Relaxed structures from a DFT study of the reaction O-Zr(MeCp)2(OMe)* + NH3 → O-Zr(MeCp)2(NH2)* + MeOH (co-reactant's ligand exchange; following O-H* + Zr(MeCp)2Me(OMe) → O-Zr(MeCp)2(OMe)* + CH4; the grafted Zr is bonded to one O of the surface) on α-cristobalite SiO2(101) with 4.9 single silanols per nm²

They can include metastable forms, forms that only their symmetry keeps from distorting, and reference structures, such as a clean host or a free molecule. Many lattices were held, and may come from another functional. Learned potentials proposed many of the starting structures, and made any amorphous part.

A slab (13 C, 35 H, 1 N, 65 O, 32 Si and 1 Zr atoms), relaxed in r2SCAN+rVV10 with the first 40 atoms held:
147
Lattice="12.8567 0 0 -2.0524 12.6918 0 0 0 27.5" pbc="T T F"
H 7.08 2.814 6
H 3.353 5.987 6
H -0.375 9.16 6
H 8.755 12.333 6
H 1.73 0.184 6.474
H 10.859 3.357 6.474
H 7.132 6.53 6.474
H 3.405 9.703 6.474
O 5.86 1.102 7.332
O 2.133 4.275 7.332
O 11.262 7.448 7.332
O 7.535 10.621 7.332
Si 6.589 2.542 7.355
Si 2.862 5.715 7.355
Si -0.866 8.888 7.355
Si 8.264 12.061 7.355
Si 2.254 0.294 7.843
O 9.266 0.518 7.774
Si 11.383 3.467 7.843
O 5.539 3.691 7.774
Si 7.656 6.64 7.843
O 1.812 6.864 7.774
Si 3.929 9.813 7.843
O 10.942 10.037 7.774
O 0 2.816 7.898
O 9.129 5.989 7.898
O 5.402 9.162 7.898
O 1.675 12.335 7.898
Si 5.232 0.017 8.345
O 2.383 1.84 8.29
Si 1.505 3.19 8.345
O 11.512 5.013 8.29
Si 10.634 6.363 8.345
O 7.785 8.186 8.29
Si 6.907 9.536 8.345
O 4.058 11.358 8.29
O 7.806 2.577 8.414
O 4.078 5.75 8.414
O 0.351 8.923 8.414
O 9.48 12.096 8.414
Si 9.11 1.724 8.836
Si 10.772 11.238 8.847
O 10.409 2.681 8.865
Si 5.376 4.89 8.855
O 6.681 5.845 8.867
Si 1.653 8.067 8.857
O 2.955 9.023 8.867
O -0.772 12.183 8.87
O 5.296 0.646 9.827
O 1.536 3.815 9.837
O 10.674 6.971 9.837
O 6.888 10.169 9.838
O 8.937 1.116 10.311
O 5.171 4.303 10.347
O 10.492 10.659 10.327
O 1.484 7.516 10.369
O 1.837 11.613 11.21
Si 4.669 0.343 11.275
O 0.196 2.083 11.272
Si 0.932 3.525 11.305
O 9.271 5.289 11.309
Si 10.061 6.697 11.301
O 5.632 8.41 11.311
Si 6.325 9.876 11.324
O 3.615 1.511 11.635
O 9.038 7.895 11.65
O -0.095 4.706 11.698
Si 9.49 1.295 11.816
O -0.29 10.122 11.819
Si 11.095 10.789 11.819
O 5.256 10.992 11.794
Si 5.726 4.432 11.865
Si 1.998 7.675 11.899
O 10.955 0.644 11.997
O 7.2 3.788 11.99
O 3.48 7.072 12.09
O 9.608 2.848 12.238
O 5.831 5.98 12.313
Si 1.19 10.573 12.267
O -1.571 12.335 12.262
O 5.824 0.349 12.4
Si 12.479 1.02 12.356
O 2.116 3.512 12.41
Si 8.722 4.193 12.37
O 11.243 6.715 12.401
Si 5.029 7.379 12.41
O 2.076 9.23 12.364
O 7.549 9.938 12.381
O 8.46 0.5 12.747
Si 3.428 2.645 12.779
O 4.723 3.61 12.839
Si -0.291 5.872 12.814
Si 8.828 9.037 12.774
Si 5.119 12.23 12.84
O 0.987 6.857 12.853
O 10.132 9.998 12.851
O 8.889 4.857 13.844
O 1.187 11.249 13.757
H 0.886 12.163 13.841
O 12.558 1.634 13.857
O 5.174 8.017 13.905
H 0.561 1.934 14.174
O 3.094 1.924 14.195
H 6.084 8.142 14.21
O 8.462 8.347 14.206
O -0.452 5.266 14.307
H 6.267 1.826 14.437
H 8.818 7.464 14.364
O 4.97 11.813 14.375
H 11.598 4.766 14.471
H 8.693 4.274 14.608
H 3.767 1.541 14.794
H 8.898 1.345 14.86
H 2.444 10.556 14.987
H 3.833 9.723 15.218
C 6.814 2.046 15.359
C 8.258 2.01 15.422
H 4.586 4.034 15.498
N 3.165 10.339 15.682
O 4.367 0.369 16.099
Zr 4.213 12.458 16.117
C 6.387 3.113 16.238
C 8.673 2.966 16.339
H 2.371 0.771 16.417
C 4.993 3.613 16.424
H 2.717 9.804 16.419
H 0.763 11.747 16.512
C 3.15 0.075 16.747
H 4.306 2.819 16.736
H 9.694 3.121 16.673
C 7.52 3.646 16.833
H 4.966 4.399 17.182
H 7.118 12.306 17.184
H 5.723 10.02 17.47
H 7.522 4.445 17.568
C 6.152 12.201 17.66
H 3.254 0.17 17.835
C 5.411 11.006 17.792
C 7.421 0.566 18.186
H 7.685 1.615 18.179
C 4.176 11.31 18.435
H 3.333 9.331 18.455
H 2.128 10.628 18.61
C 6.214 0.01 18.674
C 3.144 10.322 18.875
H 5.403 0.566 19.128
H 3.168 10.214 19.964

A slab (13 C, 35 H, 1 N, 65 O, 32 Si and 1 Zr atoms), relaxed in r2SCAN+rVV10 with the first 40 atoms held:
147
Lattice="12.8567 0 0 -2.0524 12.6918 0 0 0 27.5" pbc="T T F"
H 7.08 2.814 6
H 3.353 5.987 6
H -0.375 9.16 6
H 8.755 12.333 6
H 1.73 0.184 6.474
H 10.859 3.357 6.474
H 7.132 6.53 6.474
H 3.405 9.703 6.474
O 5.86 1.102 7.332
O 2.133 4.275 7.332
O 11.262 7.448 7.332
O 7.535 10.621 7.332
Si 6.589 2.542 7.355
Si 2.862 5.715 7.355
Si -0.866 8.888 7.355
Si 8.264 12.061 7.355
Si 2.254 0.294 7.843
O 9.266 0.518 7.774
Si 11.383 3.467 7.843
O 5.539 3.691 7.774
Si 7.656 6.64 7.843
O 1.812 6.864 7.774
Si 3.929 9.813 7.843
O 10.942 10.037 7.774
O 0 2.816 7.898
O 9.129 5.989 7.898
O 5.402 9.162 7.898
O 1.675 12.335 7.898
Si 5.232 0.017 8.345
O 2.383 1.84 8.29
Si 1.505 3.19 8.345
O 11.512 5.013 8.29
Si 10.634 6.363 8.345
O 7.785 8.186 8.29
Si 6.907 9.536 8.345
O 4.058 11.358 8.29
O 7.806 2.577 8.414
O 4.078 5.75 8.414
O 0.351 8.923 8.414
O 9.48 12.096 8.414
Si 9.11 1.722 8.849
Si 5.379 4.892 8.846
Si 10.775 11.237 8.85
O 10.41 2.679 8.865
O 6.679 5.85 8.866
Si 1.651 8.064 8.857
O 2.953 9.022 8.866
O -0.773 12.187 8.87
O 5.233 0.648 9.825
O 1.558 3.826 9.828
O 10.683 7.008 9.821
O 6.873 10.181 9.834
O 5.196 4.28 10.33
O 10.519 10.656 10.334
O 8.953 1.155 10.352
O 1.479 7.475 10.354
O 0.196 2.088 11.233
O 9.243 5.305 11.191
Si 4.632 0.4 11.297
Si 0.921 3.536 11.277
Si 10.026 6.722 11.26
O 5.5 8.514 11.309
Si 6.273 9.939 11.317
O 1.855 11.649 11.355
O -0.139 4.704 11.626
O 8.994 7.909 11.616
O 3.584 1.579 11.654
Si 5.719 4.491 11.845
Si 11.097 10.795 11.839
O 5.262 11.115 11.77
Si 9.48 1.359 11.87
Si 1.966 7.652 11.891
O -0.289 10.144 11.897
O 10.95 0.736 12.097
O 7.191 3.868 12.07
O 3.442 7.034 12.124
O 5.846 6.058 12.198
O 9.6 2.923 12.27
Si 8.727 4.277 12.34
O 2.076 9.206 12.307
O -1.609 12.347 12.267
O 5.842 0.515 12.357
Si 12.505 1.055 12.362
O 2.073 3.579 12.416
O 11.187 6.718 12.387
Si 4.987 7.415 12.386
O 7.498 9.947 12.378
Si 1.199 10.565 12.375
Si 8.786 9.049 12.747
O 8.451 0.578 12.825
Si 3.404 2.731 12.78
O 4.687 3.716 12.82
Si -0.355 5.849 12.754
O 0.923 6.838 12.829
O 10.091 10.004 12.837
Si 5.078 12.334 12.831
O -0.125 1.733 13.833
O 8.905 5.017 13.786
O 5.201 7.973 13.899
O 1.084 11.137 13.871
H 0.787 1.703 14.157
O 3.117 2.091 14.246
H 9.748 4.86 14.233
O -0.684 5.143 14.187
H 6.127 8.061 14.168
O 8.42 8.334 14.171
H 6.808 2.105 14.301
H -0.358 4.242 14.304
H 8.748 7.432 14.286
O 4.789 11.885 14.339
H 1.781 11.618 14.359
H 3.718 1.402 14.592
H 6.568 5.192 15.107
H 3.186 9.141 15.161
C 7.215 2.218 15.301
H 8.785 0.617 15.418
H 5.169 4.175 15.397
H 5.758 9.757 15.746
O 2.317 12.669 15.688
C 6.118 4.501 15.83
H 0.271 12.419 15.784
C 8.196 1.373 15.935
C 7.035 3.354 16.105
C 2.908 9.266 16.209
Zr 4.302 12.492 16.182
H 1.908 9.703 16.253
C 1.116 12.641 16.442
C 5.29 10.213 16.606
H 5.909 5.075 16.738
H 2.853 8.265 16.651
H 2.979 0.918 16.922
C 3.917 10.097 16.934
C 8.607 2.034 17.125
C 7.902 3.236 17.223
H 1.154 11.869 17.219
H 4.888 2.004 17.332
C 5.912 11.084 17.53
H 6.952 11.381 17.524
N 5.576 1.401 17.771
H 9.345 1.661 17.825
H 6.374 2.006 18.003
H 7.984 3.962 18.026
C 3.698 10.913 18.077
C 4.926 11.516 18.446
H 5.171 1.039 18.628
H 2.75 11.037 18.585
H 5.085 12.2 19.269

A slab (13 C, 35 H, 1 N, 65 O, 32 Si and 1 Zr atoms), relaxed in r2SCAN+rVV10 with the first 40 atoms held:
147
Lattice="12.8567 0 0 -2.0524 12.6918 0 0 0 27.5" pbc="T T F"
H 7.08 2.814 6
H 3.353 5.987 6
H -0.375 9.16 6
H 8.755 12.333 6
H 1.73 0.184 6.474
H 10.859 3.357 6.474
H 7.132 6.53 6.474
H 3.405 9.703 6.474
O 5.86 1.102 7.332
O 2.133 4.275 7.332
O 11.262 7.448 7.332
O 7.535 10.621 7.332
Si 6.589 2.542 7.355
Si 2.862 5.715 7.355
Si -0.866 8.888 7.355
Si 8.264 12.061 7.355
Si 2.254 0.294 7.843
O 9.266 0.518 7.774
Si 11.383 3.467 7.843
O 5.539 3.691 7.774
Si 7.656 6.64 7.843
O 1.812 6.864 7.774
Si 3.929 9.813 7.843
O 10.942 10.037 7.774
O 0 2.816 7.898
O 9.129 5.989 7.898
O 5.402 9.162 7.898
O 1.675 12.335 7.898
Si 5.232 0.017 8.345
O 2.383 1.84 8.29
Si 1.505 3.19 8.345
O 11.512 5.013 8.29
Si 10.634 6.363 8.345
O 7.785 8.186 8.29
Si 6.907 9.536 8.345
O 4.058 11.358 8.29
O 7.806 2.577 8.414
O 4.078 5.75 8.414
O 0.351 8.923 8.414
O 9.48 12.096 8.414
Si 9.103 1.722 8.841
Si 5.375 4.89 8.844
O 10.41 2.672 8.868
O 6.681 5.843 8.868
Si 1.654 8.067 8.86
O 2.957 9.021 8.864
Si 10.776 11.239 8.854
O -0.773 12.189 8.869
O 5.28 0.664 9.817
O 1.554 3.804 9.839
O 10.678 6.958 9.846
O 6.903 10.172 9.835
O 8.875 1.14 10.323
O 5.146 4.274 10.316
O 1.495 7.521 10.374
O 10.546 10.683 10.354
O 1.883 11.583 11.202
Si 4.662 0.336 11.264
O 0.174 2.101 11.269
Si 0.957 3.521 11.31
O 9.306 5.259 11.323
Si 10.086 6.675 11.318
O 5.62 8.408 11.276
Si 6.321 9.867 11.31
O 3.589 1.483 11.642
O -0.07 4.708 11.684
O 9.05 7.864 11.671
Si 9.446 1.283 11.824
Si 5.72 4.414 11.818
O 5.253 10.989 11.765
O 10.921 0.634 11.913
O 7.193 3.761 11.921
Si 2.011 7.687 11.906
O -0.262 10.2 11.942
Si -1.746 10.817 11.866
O 3.488 7.063 12.1
O 5.854 5.965 12.236
Si 12.423 1.046 12.328
O 9.573 2.823 12.301
Si 1.251 10.607 12.339
O 5.845 0.383 12.36
O 2.134 3.504 12.418
Si 8.694 4.181 12.362
O 11.264 6.698 12.423
Si 5.048 7.359 12.375
O 2.104 9.236 12.37
O 7.539 9.912 12.378
O -1.64 12.361 12.352
O 8.461 0.459 12.791
Si 3.446 2.627 12.781
O 4.724 3.618 12.81
Si -0.261 5.855 12.817
Si 8.828 9.026 12.771
Si 5.091 12.214 12.818
O 0.986 6.881 12.854
O 10.124 9.993 12.855
O 12.493 1.798 13.779
O 8.759 4.873 13.833
O 1.224 11.398 13.75
O 5.269 7.949 13.876
H 6.195 8.042 14.146
H 3.224 0.963 14.207
O 3.32 1.925 14.245
H 6.584 2.066 14.217
O 8.455 8.354 14.215
H -0.608 4.248 14.303
O -0.405 5.19 14.285
O 4.865 11.75 14.333
H 8.849 7.49 14.394
H 1.943 11.431 14.42
H 12.553 1.248 14.563
H 8.428 4.334 14.571
H 6.103 5.139 14.926
H 8.726 0.743 15.224
C 7.087 2.265 15.158
H 4.869 4.058 15.533
H 3.779 8.809 15.63
C 8.122 1.469 15.765
C 5.855 4.474 15.761
H 6.358 9.819 15.827
C 6.882 3.4 15.957
O 2.53 11.985 15.965
Zr 4.498 12.305 16.207
H 0.591 11.364 16.25
H 5.77 5.1 16.654
C 3.676 8.955 16.707
C 5.909 10.288 16.691
C 1.345 12.005 16.72
H 2.982 0.33 16.774
C 8.561 2.168 16.925
H 2.64 9.218 16.932
C 7.806 3.335 17.041
H 4.836 1.699 17.118
H 3.886 7.992 17.184
C 4.62 9.997 17.209
H 7.447 11.79 17.287
C 6.48 11.336 17.454
N 5.613 1.267 17.612
H 9.353 1.847 17.592
H 1.513 11.645 17.744
H 6.311 2.007 17.76
H 7.889 4.075 17.83
C 4.406 10.883 18.298
H 5.271 0.95 18.513
C 5.548 11.705 18.45
H 3.508 10.915 18.904
H 5.68 12.495 19.178

A slab (13 C, 35 H, 1 N, 65 O, 32 Si and 1 Zr atoms), relaxed in r2SCAN+rVV10 with the first 40 atoms held:
147
Lattice="12.8567 0 0 -2.0524 12.6918 0 0 0 27.5" pbc="T T F"
H 7.08 2.814 6
H 3.353 5.987 6
H -0.375 9.16 6
H 8.755 12.333 6
H 1.73 0.184 6.474
H 10.859 3.357 6.474
H 7.132 6.53 6.474
H 3.405 9.703 6.474
O 5.86 1.102 7.332
O 2.133 4.275 7.332
O 11.262 7.448 7.332
O 7.535 10.621 7.332
Si 6.589 2.542 7.355
Si 2.862 5.715 7.355
Si -0.866 8.888 7.355
Si 8.264 12.061 7.355
Si 2.254 0.294 7.843
O 9.266 0.518 7.774
Si 11.383 3.467 7.843
O 5.539 3.691 7.774
Si 7.656 6.64 7.843
O 1.812 6.864 7.774
Si 3.929 9.813 7.843
O 10.942 10.037 7.774
O 0 2.816 7.898
O 9.129 5.989 7.898
O 5.402 9.162 7.898
O 1.675 12.335 7.898
Si 5.232 0.017 8.345
O 2.383 1.84 8.29
Si 1.505 3.19 8.345
O 11.512 5.013 8.29
Si 10.634 6.363 8.345
O 7.785 8.186 8.29
Si 6.907 9.536 8.345
O 4.058 11.358 8.29
O 7.806 2.577 8.414
O 4.078 5.75 8.414
O 0.351 8.923 8.414
O 9.48 12.096 8.414
Si 9.11 1.724 8.842
O 10.41 2.681 8.865
Si 5.377 4.891 8.856
O 6.68 5.847 8.867
Si 1.647 8.066 8.854
O 2.957 9.014 8.868
Si 10.777 11.238 8.853
O -0.774 12.19 8.867
O 5.295 0.625 9.836
O 1.536 3.825 9.827
O 10.696 7.009 9.816
O 6.879 10.154 9.848
O 8.942 1.153 10.339
O 10.531 10.676 10.347
O 5.185 4.307 10.353
O 1.419 7.501 10.352
O 0.109 2.115 11.227
O 9.169 5.349 11.163
Si 9.988 6.746 11.231
O 1.771 11.631 11.221
Si 4.622 0.346 11.275
Si 0.879 3.543 11.266
O 5.475 8.504 11.329
Si 6.262 9.925 11.326
O 8.978 7.959 11.543
O 3.586 1.562 11.56
O -0.158 4.733 11.613
O 5.281 11.131 11.755
Si 9.413 1.404 11.862
Si 5.649 4.493 11.895
Si 1.894 7.684 11.89
Si 11.06 10.835 11.871
O -0.324 10.208 12
O 10.869 0.765 12.149
O 7.138 3.91 12.136
O 3.362 7.04 12.083
O 9.558 2.975 12.228
Si 8.681 4.326 12.326
O 5.738 6.056 12.291
O 2.019 9.229 12.331
O -1.683 12.393 12.298
O 5.745 0.373 12.436
Si 12.428 1.099 12.378
O 2.041 3.551 12.393
O 11.121 6.715 12.386
Si 4.892 7.429 12.396
O 7.46 9.913 12.419
Si 1.196 10.632 12.375
Si 3.353 2.657 12.725
Si -0.405 5.865 12.744
Si 8.775 9.03 12.741
O 8.331 0.694 12.806
O 4.623 3.661 12.836
O 0.853 6.874 12.838
O 10.041 10.032 12.843
Si 5.064 12.3 12.874
O -0.198 1.812 13.833
O 8.919 5.049 13.777
O 1.344 11.359 13.803
O 4.974 8.043 13.903
H 3.252 0.932 14.144
O 3.018 1.875 14.117
H 9.839 5.044 14.086
H 8.658 7.274 14.123
O 8.489 8.227 14.128
H 8.037 11.857 14.1
H 0.711 1.755 14.167
O -0.757 5.136 14.163
H 5.849 8.298 14.218
H -0.436 4.231 14.266
O 5.009 11.777 14.379
H 5.884 1.756 14.512
H 1.891 10.794 14.498
H 3.363 9.312 14.752
H 8.352 2.655 15.05
C 7.965 11.836 15.178
N 2.76 9.842 15.381
C 6.351 1.772 15.487
H 7.34 9.736 15.601
H 10.55 1.225 15.741
C 7.659 2.235 15.767
H 2.226 9.166 15.917
C 10.244 0.232 16.041
H 3.392 10.328 16.019
C 7.58 10.724 15.968
H 2.143 12.634 16.129
Zr 5.7 12.439 16.187
C 5.764 1.312 16.686
H 3.636 1.518 16.682
C 4.392 0.745 16.847
C 7.882 2.084 17.156
C 7.601 11.107 17.328
O 4.654 11.194 17.319
C 7.948 12.477 17.372
C 6.724 1.502 17.717
H 8.78 2.361 17.688
H 4.249 0.341 17.851
H 6.63 9.428 18.234
H 10.106 0.374 18.274
H 2.925 10.612 18.271
C 7.335 10.22 18.495
C 3.965 10.891 18.493
H 6.582 1.247 18.76
H 8.262 9.742 18.829
H 4.434 10.051 19.019
H 3.936 11.748 19.18
H 6.927 10.777 19.342

A slab (13 C, 32 H, 65 O, 32 Si and 1 Zr atoms), relaxed in r2SCAN+rVV10 with the first 40 atoms held:
143
Lattice="12.8567 0 0 -2.0524 12.6918 0 0 0 27.5" pbc="T T F"
H 7.08 2.814 6
H 3.353 5.987 6
H -0.375 9.16 6
H 8.755 12.333 6
H 1.73 0.184 6.474
H 10.859 3.357 6.474
H 7.132 6.53 6.474
H 3.405 9.703 6.474
O 5.86 1.102 7.332
O 2.133 4.275 7.332
O 11.262 7.448 7.332
O 7.535 10.621 7.332
Si 6.589 2.542 7.355
Si 2.862 5.715 7.355
Si -0.866 8.888 7.355
Si 8.264 12.061 7.355
Si 2.254 0.294 7.843
O 9.266 0.518 7.774
Si 11.383 3.467 7.843
O 5.539 3.691 7.774
Si 7.656 6.64 7.843
O 1.812 6.864 7.774
Si 3.929 9.813 7.843
O 10.942 10.037 7.774
O 0 2.816 7.898
O 9.129 5.989 7.898
O 5.402 9.162 7.898
O 1.675 12.335 7.898
Si 5.232 0.017 8.345
O 2.383 1.84 8.29
Si 1.505 3.19 8.345
O 11.512 5.013 8.29
Si 10.634 6.363 8.345
O 7.785 8.186 8.29
Si 6.907 9.536 8.345
O 4.058 11.358 8.29
O 7.806 2.577 8.414
O 4.078 5.75 8.414
O 0.351 8.923 8.414
O 9.48 12.096 8.414
Si 9.11 1.722 8.847
Si 5.379 4.89 8.848
Si 10.775 11.237 8.85
O 10.409 2.68 8.865
O 6.679 5.849 8.866
Si 1.652 8.066 8.859
O 2.954 9.022 8.866
O -0.773 12.188 8.869
O 5.253 0.64 9.83
O 1.544 3.832 9.825
O 10.676 7.013 9.819
O 6.878 10.183 9.831
O 8.951 1.145 10.345
O 5.2 4.271 10.331
O 10.518 10.655 10.333
O 1.477 7.5 10.365
O 0.137 2.133 11.241
O 9.201 5.349 11.203
Si 4.617 0.416 11.292
Si 0.893 3.565 11.272
Si 10 6.757 11.254
O 5.466 8.55 11.307
Si 6.255 9.966 11.307
O 1.807 11.68 11.337
O 3.588 1.625 11.599
O -0.145 4.756 11.612
O 8.982 7.959 11.595
O 5.261 11.169 11.722
Si 11.073 10.823 11.844
Si 9.453 1.38 11.864
Si 5.696 4.507 11.853
Si 1.946 7.698 11.908
O -0.316 10.171 11.939
O 10.915 0.753 12.134
O 7.168 3.896 12.119
O 9.582 2.951 12.229
O 5.81 6.081 12.167
O 3.417 7.08 12.161
O -1.634 12.383 12.24
Si 8.712 4.305 12.346
O 2.048 9.253 12.324
O 5.791 0.499 12.397
Si 12.473 1.084 12.369
O 2.049 3.595 12.405
O 11.154 6.749 12.389
Si 4.971 7.444 12.388
O 7.466 9.973 12.383
Si 1.173 10.615 12.39
Si -0.378 5.891 12.746
Si 8.761 9.083 12.742
O 8.396 0.644 12.825
Si 3.38 2.741 12.756
O 4.659 3.737 12.833
O 0.892 6.887 12.839
O 10.056 10.048 12.843
Si 5.06 12.342 12.832
O -0.134 1.744 13.843
O 8.925 4.995 13.811
O 5.229 7.984 13.898
O 1.071 11.23 13.873
H 0.786 1.71 14.147
H 6.163 8.076 14.14
O 3.06 2.053 14.188
H 9.829 4.947 14.157
O -0.73 5.175 14.171
O 8.395 8.351 14.156
H -0.344 4.305 14.325
H 8.743 7.46 14.285
H 1.767 11.721 14.347
O 4.822 11.802 14.316
H 6.894 2.381 14.356
H 3.699 1.446 14.616
H 3.054 9.15 14.904
H 9.079 1.063 15.224
C 7.098 2.084 15.378
H 4.785 3.528 15.481
O 4.399 0.11 15.765
C 8.258 1.404 15.841
H 5.599 9.563 15.772
C 2.705 9.236 15.934
H 1.711 9.685 15.924
H 2.387 0.498 16.029
Zr 4.335 12.437 16.16
H 2.607 8.218 16.328
C 3.216 -0.001 16.541
C 6.264 2.353 16.487
C 5.017 3.169 16.483
C 5.075 10.039 16.587
H 0.884 11.642 16.684
C 3.673 10.016 16.762
H 4.15 2.616 16.851
H 5.147 4.043 17.129
C 8.127 1.225 17.231
H 3.344 0.466 17.525
C 6.877 1.774 17.625
C 5.651 10.851 17.589
H 6.706 11.049 17.712
H 8.846 0.752 17.883
C 3.387 10.821 17.899
H 2.403 11.001 18.31
C 4.599 11.33 18.413
H 6.49 1.817 18.636
H 4.707 11.97 19.277

A slab (13 C, 32 H, 65 O, 32 Si and 1 Zr atoms), relaxed in r2SCAN+rVV10 with the first 40 atoms held:
143
Lattice="12.8567 0 0 -2.0524 12.6918 0 0 0 27.5" pbc="T T F"
H 7.08 2.814 6
H 3.353 5.987 6
H -0.375 9.16 6
H 8.755 12.333 6
H 1.73 0.184 6.474
H 10.859 3.357 6.474
H 7.132 6.53 6.474
H 3.405 9.703 6.474
O 5.86 1.102 7.332
O 2.133 4.275 7.332
O 11.262 7.448 7.332
O 7.535 10.621 7.332
Si 6.589 2.542 7.355
Si 2.862 5.715 7.355
Si -0.866 8.888 7.355
Si 8.264 12.061 7.355
Si 2.254 0.294 7.843
O 9.266 0.518 7.774
Si 11.383 3.467 7.843
O 5.539 3.691 7.774
Si 7.656 6.64 7.843
O 1.812 6.864 7.774
Si 3.929 9.813 7.843
O 10.942 10.037 7.774
O 0 2.816 7.898
O 9.129 5.989 7.898
O 5.402 9.162 7.898
O 1.675 12.335 7.898
Si 5.232 0.017 8.345
O 2.383 1.84 8.29
Si 1.505 3.19 8.345
O 11.512 5.013 8.29
Si 10.634 6.363 8.345
O 7.785 8.186 8.29
Si 6.907 9.536 8.345
O 4.058 11.358 8.29
O 7.806 2.577 8.414
O 4.078 5.75 8.414
O 0.351 8.923 8.414
O 9.48 12.096 8.414
Si 9.11 1.721 8.848
Si 5.379 4.89 8.849
Si 10.775 11.237 8.849
O 10.409 2.68 8.865
O 6.679 5.849 8.866
Si 1.651 8.065 8.858
O 2.954 9.021 8.866
O -0.773 12.187 8.869
O 5.25 0.638 9.831
O 1.546 3.831 9.825
O 10.675 7.012 9.82
O 6.883 10.187 9.829
O 8.95 1.146 10.348
O 5.204 4.276 10.334
O 10.517 10.656 10.332
O 1.469 7.495 10.361
O 0.153 2.123 11.241
O 9.215 5.339 11.21
Si 4.624 0.417 11.298
Si 0.899 3.561 11.272
Si 10.008 6.751 11.258
O 5.479 8.548 11.301
Si 6.264 9.967 11.306
O 1.817 11.681 11.357
O 3.595 1.626 11.609
O -0.147 4.743 11.614
O 8.985 7.948 11.605
O 5.268 11.166 11.726
Si 11.081 10.817 11.84
Si 9.458 1.372 11.868
Si 5.705 4.511 11.855
Si 1.952 7.684 11.9
O -0.308 10.163 11.921
O 10.923 0.748 12.126
O 7.175 3.893 12.117
O 3.425 7.064 12.129
O 9.586 2.942 12.24
O 5.826 6.085 12.171
O -1.625 12.375 12.246
O 2.055 9.239 12.321
O 5.805 0.507 12.395
Si 12.481 1.077 12.368
O 2.057 3.602 12.403
Si 8.718 4.297 12.352
O 11.167 6.748 12.388
Si 4.973 7.443 12.377
O 7.476 9.971 12.38
Si 1.179 10.599 12.388
Si -0.37 5.882 12.746
Si 8.769 9.079 12.745
O 8.407 0.629 12.835
Si 3.39 2.751 12.758
O 4.667 3.746 12.835
O 0.906 6.87 12.837
O 10.068 10.041 12.841
Si 5.063 12.337 12.837
O -0.132 1.741 13.841
O 8.926 4.988 13.817
O 5.191 7.992 13.889
O 1.063 11.182 13.882
H 0.785 1.703 14.153
O 3.073 2.07 14.194
H 9.83 4.946 14.164
O -0.722 5.168 14.172
H 6.106 8.161 14.154
O 8.408 8.36 14.166
H -0.352 4.289 14.318
H 8.721 7.455 14.285
O 4.801 11.79 14.316
H 1.709 11.732 14.368
H 3.682 1.403 14.581
H 6.69 2.441 14.587
H 8.921 1.046 15.136
H 4.202 9.227 15.466
C 6.973 2.044 15.556
O 4.309 0.109 15.72
H 1.351 9.876 15.812
C 8.16 1.326 15.85
H 4.368 3.007 16.045
H 0.281 12.28 16.054
Zr 4.22 12.346 16.156
C 4.196 9.8 16.384
C 3.129 0.182 16.516
H 2.789 1.219 16.594
H 6.368 10.189 16.72
C 6.23 2.188 16.755
C 1.657 9.711 16.847
C 4.993 3 16.939
H 1.6 8.634 17.035
C 5.342 10.312 17.045
C 3.05 10.179 17.113
C 8.136 0.98 17.212
H 5.266 4.04 17.15
H 0.934 10.197 17.503
H 1.256 12.494 17.526
H 8.901 0.427 17.737
C 6.93 1.495 17.769
H 4.398 2.642 17.782
C 3.489 10.971 18.208
C 4.903 11.024 18.185
H 6.621 1.419 18.804
H 5.528 11.519 18.913
H 2.851 11.407 18.968
